## AgCuIn2S8Sn2 (Imm2), neutral missing In atom (VIn)
DFT (r2SCAN) results
change in total supercell magnetisation on introducing a vacancy: 1 μ_B

## UFeGa (P-62m), (20-21) surface
DFT (r2SCAN) results
remark: perhaps lowered by a distortion
surface energy γ: 1.39 J/m2

## TiNi2Rh intermetallic (P4/mmm), (111) surface
DFT (r2SCAN) results
surface energy γ: 2.43 J/m2

## Sc3InO2 (scandium indium oxide) (Pmmn)
r2SCAN+rVV10 results
shear modulus: 32 GPa
tensile modulus: 85 GPa